SiO2 (I4/mmm)
functional: DFT-r2SCAN
net magnetic moment: 0.00 μB per atom

K9 Pb1 (No. 148)
functional: DFT-r2SCAN
net magnetic moment: 0.12 μB per atom

Fe2 O8 Sc1 Sr3 (No. 123)
functional: DFT-r2SCAN
net magnetic moment: 0.00 μB per atom

Li4 O8 Pd3 (No. 166)
functional: DFT-r2SCAN
net magnetic moment: 0.00 μB per atom

B4 C2 Mg1 N2 (No. 64)
functional: DFT-r2SCAN
net magnetic moment: 0.00 μB per atom

Rb1 S2 Y1 (No. 194)
functional: r2SCAN+rVV10
net magnetic moment: 0.00 μB per atom

F6 Pt1 Re1 (No. 12)
functional: DFT-r2SCAN
net magnetic moment: 0.00 μB per atom

Cs2 Pb5 Pd1 (No. 140)
functional: r2SCAN+rVV10
net magnetic moment: 0.00 μB per atom

Cs4Sn3I12 (R-3m)
functional: r2SCAN+rVV10
net magnetic moment: 0.00 μB per atom

Li2 S3 Sn1 (No. 12)
functional: DFT-r2SCAN
net magnetic moment: 0.00 μB per atom

marcasite-type RuP2
functional: DFT-r2SCAN
net magnetic moment: 0.00 μB per atom

Ir1 Sn1 Ti1 (No. 12)
functional: DFT-r2SCAN
net magnetic moment: 0.00 μB per atom

Ba1 C1 Co2 O6 (No. 1)
functional: r2SCAN+U
net magnetic moment: 0.00 μB per atom

F6 Fe2 K1 (No. 123)
functional: DFT-r2SCAN
net magnetic moment: 0.00 μB per atom

Ba4 O9 Ta2 (No. 194)
functional: DFT-r2SCAN
net magnetic moment: 0.00 μB per atom

H1 Mn2 Na1 O4 (No. 7)
functional: r2SCAN+U+rVV10
net magnetic moment: 0.00 μB per atom

LiCaWF8 (I-4)
functional: r2SCAN+U
remark: the magnetic order is undecided
net magnetic moment: 0.09 μB per atom

Cu1 O6 Sr2 Ta1 (No. 148)
functional: DFT-PBE
net magnetic moment: 0.00 μB per atom

Hf8 La5 Lu3 O28 (No. 160)
functional: r2SCANh
net magnetic moment: 0.00 μB per atom

Be2 Rh2 U1 (No. 129)
functional: DFT-r2SCAN
net magnetic moment: 0.00 μB per atom

F6 Li2 Rb1 Y1 (No. 26)
functional: DFT-r2SCAN
net magnetic moment: 0.00 μB per atom

Hf2ON2 (P-3m1)
functional: DFT-r2SCAN
net magnetic moment: 0.00 μB per atom

NaLiS (P4/nmm)
functional: DFT-PBE
net magnetic moment: 0.00 μB per atom

B2 Be1 Ni3 (No. 12)
functional: DFT-PBE
net magnetic moment: 0.00 μB per atom